With LAK on r2SCAN geometries, we obtain for a Ga atom (bonded to 4 O; 2.38 Å from the defect) at an O vacancy holding two H (charge +2; as one H on metal and a hydroxyl; the missing O was bonded to 1 Ga and 2 Zn; nearest metals Ga at 2.1 Å, Zn at 2.2 Å, Zn at 2.5 Å, Zn at 3.3 Å and Ga at 3.9 Å) in reduced-density amorphous InGaZnO4 (ρ = 5.53 g cm⁻³) (remark: such values missed their lab check; a learned potential made the glass; the sign means little, as η is near 1) a ⁷¹Ga C_Q of 11.5 MHz.